{"formula": "Y2Cu2Zn intermetallic", "sg": "Immm", "case": "(011) slab", "xc": "GGA-PBEsol", "specific surface energy [J m⁻²]": 1.23}
{"formula": "HfTa3Ga2 intermetallic", "sg": "Fmm2", "case": "(111) slab", "xc": "r²SCAN", "specific surface energy [J m⁻²]": 2.44}
{"formula": "niobium telluride (NbTe3)", "sg": "P21/m", "case": "(101) slab", "xc": "rev-vdW-DF2", "specific surface energy [J m⁻²]": 0.15}
{"formula": "yttrium manganese scandium oxide (Y8MnSc7O24)", "sg": "P-1", "case": "(201) slab", "xc": "r²SCAN", "specific surface energy [J m⁻²]": 1.28}
{"formula": "Ag2HgSiSe3S (11-1) surface", "sg": "Cm", "xc": "r²SCAN+rVV10", "remark": "perhaps lowered by a distortion", "specific surface energy [J m⁻²]": 0.41}
{"formula": "Mn6Ni16Si7", "sg": "Fm-3m", "case": "(100) surface", "xc": "r²SCAN", "specific surface energy [J m⁻²]": 2.31}
{"formula": "purple plague (AuAl2)", "case": "(331) slab", "xc": "r²SCAN", "specific surface energy [J m⁻²]": 1.31}
{"formula": "titanium copper nitride (Ti2CuN)", "sg": "P63/mmc", "case": "(10-11) slab", "xc": "r²SCAN", "specific surface energy [J m⁻²]": 1.89}
{"formula": "TlSbTe2", "sg": "R-3m", "case": "(10-14) surface", "xc": "r²SCAN+rVV10", "specific surface energy [J m⁻²]": 0.32}
{"formula": "rock-salt SnTe (111) surface", "sg": "Fm-3m", "xc": "r²SCAN", "specific surface energy [J m⁻²]": 0.23}
{"formula": "NaAlP2S6", "sg": "Fdd2", "case": "(111) surface", "xc": "r²SCAN", "remark": "may be polar", "specific surface energy [J m⁻²]": 0.26}
{"formula": "Ag3AuCd intermetallic", "sg": "P21/m", "case": "(11-3) slab", "xc": "r²SCAN", "specific surface energy [J m⁻²]": 0.94}
{"formula": "Al2TeS2 (114) surface", "sg": "I41md", "xc": "r²SCAN+rVV10", "remark": "perhaps lowered by a distortion", "specific surface energy [J m⁻²]": 0.84}
{"formula": "VSCl (40-1) surface", "sg": "C2/m", "xc": "r²SCAN+D4", "specific surface energy [J m⁻²]": 0.24}
{"formula": "wurtzite GaN (21-30) surface", "sg": "P63mc", "xc": "r²SCAN", "specific surface energy [J m⁻²]": 1.96}
{"formula": "V2WRe", "sg": "Fm-3m", "case": "(331) surface", "xc": "r²SCAN", "specific surface energy [J m⁻²]": 3.67}
{"formula": "Sc2MnNi3 intermetallic", "sg": "P63/mmc", "case": "(0001) slab", "xc": "r²SCAN", "specific surface energy [J m⁻²]": 1.89}
{"formula": "Bi2SiSe4 (0001) surface", "sg": "R-3m", "xc": "r²SCAN+rVV10", "specific surface energy [J m⁻²]": 0.15}
{"formula": "CaAu2In", "sg": "Fm-3m", "case": "(111) surface", "xc": "r²SCAN+rVV10", "specific surface energy [J m⁻²]": 1.05}
{"formula": "CoNi intermetallic", "sg": "Pmma", "case": "(111) slab", "xc": "r²SCAN", "specific surface energy [J m⁻²]": 2.52}
{"formula": "silver tantalum tungsten oxide (Ag16Ta15WO48)", "sg": "R-3", "case": "(10-14) slab", "xc": "r²SCAN", "specific surface energy [J m⁻²]": 1.25}
{"formula": "Cs3Hg4 intermetallic", "sg": "C2/m", "case": "(10-1) slab", "xc": "r²SCAN+rVV10", "specific surface energy [J m⁻²]": 0.24}
{"formula": "skutterudite Sn3Ir2Se3 (10-11) surface", "xc": "r²SCAN+rVV10", "specific surface energy [J m⁻²]": 1.15}
{"formula": "orthorhombic Cr2B (012) surface", "xc": "r²SCAN", "specific surface energy [J m⁻²]": 3.29}
{"formula": "hexagonal Mn3Ge (10-10) surface", "sg": "P63/mmc", "xc": "r²SCAN", "specific surface energy [J m⁻²]": 1.14}
{"formula": "bismuth manganese fluoride (Bi11MnF36)", "sg": "C2", "case": "(001) slab", "xc": "r²SCAN", "specific surface energy [J m⁻²]": 0.33}
{"formula": "Ni2VAl", "sg": "Fm-3m", "case": "(211) surface, no spin", "xc": "GGA-PBEsol", "specific surface energy [J m⁻²]": 2.44}
{"formula": "Co3Ru4", "sg": "R-3m", "case": "(01-12) surface", "xc": "r²SCAN", "specific surface energy [J m⁻²]": 1.95}
{"formula": "zirconium titanium sulfide (ZrTi2S)", "sg": "Cmcm", "case": "(010) slab", "xc": "r²SCAN", "specific surface energy [J m⁻²]": 1.80}
{"formula": "lead indium oxide (PbInO2)", "sg": "R-3m", "case": "(01-18) slab", "xc": "r²SCAN", "specific surface energy [J m⁻²]": 0.53}
{"formula": "ZnBeSi2N4 (102) surface", "sg": "I-4", "xc": "r²SCAN", "specific surface energy [J m⁻²]": 2.51}
{"formula": "MnBe2Si", "sg": "R3m", "case": "(11-26) surface", "xc": "r²SCAN", "specific surface energy [J m⁻²]": 1.48}